Computed values

1. Hf3Al on a SiO2 substrate: r2SCAN with HSE06 band edges (remark: a learned potential made the glass; doubtful) Schottky barrier height for holes 5.326 eV
2. R-3m SrSn2As2(0001) on Pnma BiF3(100): r2SCAN+rVV10 with HSE06 band edges (remark: this method failed a lab check: a barrier's change between two metals on one substrate) Schottky barrier height for holes 4.64 eV
3. crystalline AgIr on a HfO2 substrate, with 2 O/nm² at the interface: r2SCAN with HSE06 band edges (remark: a learned potential made the glass; doubtful) Schottky barrier height for holes 2.767 eV
4. Al2O3/Ge(100) stack: r2SCAN with dielectric-dependent hybrid r2SCAN band edges (remark: a learned potential made the glass; doubtful; this method failed its lab check) hole barrier height 3.50 eV
5. Ba0.7Si0.3O1.3/GaN stack: r2SCAN with hybrid band edges (remark: a learned potential made the glass) hole barrier height 0.719 eV
6. Mo3Nb on amorphous SiO2: r2SCAN with HSE06 band edges (remark: a learned potential made the glass; doubtful) Schottky barrier height for holes 5.156 eV
7. crystalline VWN2 on a HfSiO4 substrate, with 7 O/nm² at the interface: r2SCAN with HSE06 band edges (remark: a learned potential made the glass; doubtful) Schottky barrier height for holes 2.762 eV
8. Ti3Al on an Al2O3 substrate: r2SCAN with HSE06 band edges (remark: a learned potential made the glass; doubtful) Schottky barrier height for holes 4.60 eV